Simulation summary

compound	space group	theory	result
Y2ZrRhPt2Zn3	Amm2, orthorhombic	r2SCAN meta-GGA	Im ε_inter at ħω = 0.5 eV 102; Im ε_inter at ħω = 0.75 eV 61; Im ε_inter at ħω = 1 eV 42; Im ε_inter at ħω = 1.25 eV 25; Im ε_inter at ħω = 1.5 eV 20; Im ε_inter at ħω = 2 eV 16
Sc6C2Se3S	C2/m, monoclinic	r2SCAN meta-GGA	Im ε_inter at ħω = 0.5 eV 2.3; Im ε_inter at ħω = 0.75 eV 0.76; Im ε_inter at ħω = 1 eV 0.76; Im ε_inter at ħω = 1.25 eV 1.1; Im ε_inter at ħω = 1.5 eV 1.2; Im ε_inter at ħω = 2 eV 3.6
Y4ZnSe3	I4/mmm	r2SCAN meta-GGA	Im ε_inter at ħω = 3 eV 6.3; Im ε_inter at ħω = 5 eV 5.4
Zr2Si	I4/mmm	r2SCAN meta-GGA	Im ε_inter at ħω = 3 eV 14; Im ε_inter at ħω = 5 eV 8.9
Sc-Au-Ga compound ScAu2Ga	P63/mmc, hexagonal	r2SCAN meta-GGA	Im ε_inter at ħω = 3 eV 14; Im ε_inter at ħω = 5 eV 8.7
zirconium carbide Zr3C2	P-3m1, trigonal	r2SCAN meta-GGA	Im ε_inter at ħω = 3 eV 13; Im ε_inter at ħω = 5 eV 8.6
Nb2Pd9Te	P4/mmm	r2SCAN meta-GGA	Im ε_inter at ħω = 0.5 eV 48; Im ε_inter at ħω = 0.75 eV 36; Im ε_inter at ħω = 1 eV 39; Im ε_inter at ħω = 1.25 eV 46; Im ε_inter at ħω = 1.5 eV 41; Im ε_inter at ħω = 2 eV 33
Sr2Ni3Zn2	C2/m	r2SCAN meta-GGA	Im ε_inter at ħω = 3 eV 8.3; Im ε_inter at ħω = 5 eV 3.0
Pd-Cu compound PdCu8	I4/mmm, tetragonal	r2SCAN meta-GGA	Im ε_inter at ħω = 0.5 eV 133; Im ε_inter at ħω = 0.75 eV 39; Im ε_inter at ħω = 1 eV 15; Im ε_inter at ħω = 1.25 eV 8.6; Im ε_inter at ħω = 1.5 eV 11; Im ε_inter at ħω = 2 eV 11
La-Mg-Ag compound La3Mg7Ag2	R-3m, rhombohedral	r2SCAN meta-GGA	Im ε_inter at ħω = 3 eV 8.1; Im ε_inter at ħω = 5 eV 4.8
Nb-V-W compound NbV2W	P4/mmm, tetragonal	r2SCAN meta-GGA	Im ε_inter at ħω = 0.5 eV 131; Im ε_inter at ħω = 0.75 eV 50; Im ε_inter at ħω = 1 eV 25; Im ε_inter at ħω = 1.25 eV 23; Im ε_inter at ħω = 1.5 eV 23; Im ε_inter at ħω = 2 eV 25
Mg4Au2Ga	R-3m	r2SCAN meta-GGA	Im ε_inter at ħω = 3 eV 4.7; Im ε_inter at ħω = 5 eV 3.6
copper tungsten telluride Cu3WTe4	P-43m, cubic	r2SCAN+rVV10	Im ε_inter at ħω = 3 eV 9.0; Im ε_inter at ħω = 5 eV 9.9
holmium ruthenium boride Ho2RuB6	Pbam, orthorhombic	r2SCAN meta-GGA	Im ε_inter at ħω = 0.5 eV 13; Im ε_inter at ħω = 0.75 eV 8.2; Im ε_inter at ħω = 1 eV 12; Im ε_inter at ħω = 1.25 eV 13; Im ε_inter at ħω = 1.5 eV 16; Im ε_inter at ħω = 2 eV 18
Cu-Ag compound CuAg8	I4/mmm, tetragonal	r2SCAN meta-GGA	Im ε_inter at ħω = 0.5 eV 15; Im ε_inter at ħω = 0.75 eV 3.2; Im ε_inter at ħω = 1 eV 1.2; Im ε_inter at ħω = 1.25 eV 0.63; Im ε_inter at ħω = 1.5 eV 0.39; Im ε_inter at ħω = 2 eV 0.45
Ba2AuZn6Al	C2/m	r2SCAN meta-GGA	Im ε_inter at ħω = 3 eV 12; Im ε_inter at ħω = 5 eV 3.9
Hf2ZrIrAu2Ga3	Amm2, orthorhombic	r2SCAN meta-GGA	Im ε_inter at ħω = 0.5 eV 39; Im ε_inter at ħω = 0.75 eV 37; Im ε_inter at ħω = 1 eV 33; Im ε_inter at ħω = 1.25 eV 23; Im ε_inter at ħω = 1.5 eV 19; Im ε_inter at ħω = 2 eV 18
V-Rh compound V13Rh3	Amm2, orthorhombic	r2SCAN meta-GGA	Im ε_inter at ħω = 0.5 eV 111; Im ε_inter at ħω = 0.75 eV 88; Im ε_inter at ħω = 1 eV 66; Im ε_inter at ħω = 1.25 eV 48; Im ε_inter at ħω = 1.5 eV 40; Im ε_inter at ħω = 2 eV 28
Ba-Au-In-Ga compound BaAuIn2Ga	I4mm, tetragonal	r2SCAN meta-GGA	Im ε_inter at ħω = 3 eV 12; Im ε_inter at ħω = 5 eV 5.2
Rh-Hf-Ga compound Rh2HfGa	P4/mmm, tetragonal	r2SCAN meta-GGA	Im ε_inter at ħω = 0.5 eV 34; Im ε_inter at ħω = 0.75 eV 29; Im ε_inter at ħω = 1 eV 12; Im ε_inter at ħω = 1.25 eV 11; Im ε_inter at ħω = 1.5 eV 12; Im ε_inter at ħω = 2 eV 19
In-Ga-Bi compound In6Ga2Bi	C2/m, monoclinic	r2SCAN meta-GGA	Im ε_inter at ħω = 3 eV 7.8; Im ε_inter at ħω = 5 eV 1.7
scandium monochloride (ScCl)	R-3m, rhombohedral	r2SCAN+rVV10	Im ε_inter at ħω = 0.5 eV 0.05; Im ε_inter at ħω = 0.75 eV 0.13; Im ε_inter at ħω = 1 eV 5.8; Im ε_inter at ħω = 1.25 eV 7.7; Im ε_inter at ħω = 1.5 eV 6.2; Im ε_inter at ħω = 2 eV 8.2
LaYBiAs	R3m	r2SCAN+rVV10	Im ε_inter at ħω = 3 eV 12; Im ε_inter at ħω = 5 eV 9.2
Cu2SbTe2	P63/mmc	r2SCAN+rVV10	Im ε_inter at ħω = 3 eV 7.8; Im ε_inter at ħω = 5 eV 9.5
LuNbOs2	P4/mmm	r2SCAN meta-GGA	Im ε_inter at ħω = 3 eV 26; Im ε_inter at ħω = 5 eV 15
Mg-Au-Zn compound Mg8AuZn2	C2/m, monoclinic	r2SCAN meta-GGA	Im ε_inter at ħω = 0.5 eV 97; Im ε_inter at ħω = 0.75 eV 49; Im ε_inter at ħω = 1 eV 40; Im ε_inter at ħω = 1.25 eV 53; Im ε_inter at ħω = 1.5 eV 50; Im ε_inter at ħω = 2 eV 20
Ta-Cr-Ru compound Ta3Cr2Ru	P4/mmm, tetragonal	r2SCAN meta-GGA	Im ε_inter at ħω = 0.5 eV 42; Im ε_inter at ħω = 0.75 eV 26; Im ε_inter at ħω = 1 eV 19; Im ε_inter at ħω = 1.25 eV 27; Im ε_inter at ħω = 1.5 eV 28; Im ε_inter at ħω = 2 eV 29
Ca-Pd compound CaPd3	I4/mmm, tetragonal	r2SCAN meta-GGA	Im ε_inter at ħω = 0.5 eV 25; Im ε_inter at ħω = 0.75 eV 23; Im ε_inter at ħω = 1 eV 26; Im ε_inter at ħω = 1.25 eV 28; Im ε_inter at ħω = 1.5 eV 21; Im ε_inter at ħω = 2 eV 19
Sc-Os compound ScOs2	P63/mmc, hexagonal	r2SCAN meta-GGA	Im ε_inter at ħω = 3 eV 19; Im ε_inter at ħω = 5 eV 11
silver magnesium indium selenide AgMgIn4Se8	R3m, rhombohedral	r2SCAN+rVV10	Im ε_inter at ħω = 3 eV 3.4; Im ε_inter at ħω = 5 eV 8.3
Nb-Mn-Co-Pt compound NbMnCoPt	Pmmm, orthorhombic	r2SCAN meta-GGA	Im ε_inter at ħω = 0.5 eV 24; Im ε_inter at ħω = 0.75 eV 19; Im ε_inter at ħω = 1 eV 20; Im ε_inter at ħω = 1.25 eV 26; Im ε_inter at ħω = 1.5 eV 35; Im ε_inter at ħω = 2 eV 41
Nb-Rh-Pt compound NbRh2Pt	P4/mmm, tetragonal	r2SCAN meta-GGA	Im ε_inter at ħω = 0.5 eV 18; Im ε_inter at ħω = 0.75 eV 40; Im ε_inter at ħω = 1 eV 38; Im ε_inter at ħω = 1.25 eV 34; Im ε_inter at ħω = 1.5 eV 38; Im ε_inter at ħω = 2 eV 41